Simulation summary

InGaNSb(100) slab (Pmn2_1), 5.7 Å film by r2SCAN+SOC -> surface formation energy 0.5 J m⁻²
Ge9C(11-20) slab (R3m), 7.8 Å film by PET-OMAD-S (machine-learned potential) -> surface formation energy 0.8 J m⁻²
La3NiSn(10-10) slab (P6_3/mmc), 19.2 Å film by r2SCAN+rVV10 -> surface formation energy 0.8 J m⁻²
Ti4W(010) slab (P2_1/m), 9.1 Å film by HISS (remark: doubtful: it includes the strain energy of another functional's geometry) -> surface formation energy 2.4 J m⁻²
half-Heusler TiRhSb(110) slab, 10.7 Å film by BEEF-vdW -> surface formation energy 1.5 J m⁻²
Sr2Pt4Si3(100) slab (I-4m2), 6.2 Å film by PBEsol -> surface formation energy 1.2 J m⁻²
TlPtAsO6(11-20) slab (P312), 7.6 Å film by SevenNet-l3i5 (machine-learned potential) -> surface formation energy 1.0 J m⁻²
L10 TaIr(110) slab, 8.1 Å film by r²SCAN -> surface formation energy 3.2 J m⁻²
Au(0001) slab (R-3m), 7.1 Å film by rev-vdW-DF2 (remark: doubtful: it includes the strain energy of another functional's geometry) -> surface formation energy 1.0 J m⁻²; vs expt.: Au (fcc, Fm-3m): mean surface energy 1.4 J/m² (solid surface tension)
Ta2SnO6(110) slab (C2/m), 10.6 Å film by BEEF-vdW (remark: doubtful: it includes the strain energy of another functional's geometry) -> surface formation energy 0.6 J m⁻²
HfPdSi(001) slab (Pnma), 7.5 Å film by PBEsol -> surface formation energy 2.6 J m⁻²
Sr2CuGe2O7(100) slab (P-42_1m), 4.1 Å film by SOGGA (remark: doubtful: it includes the strain energy of another functional's geometry) -> surface formation energy 0.8 J m⁻²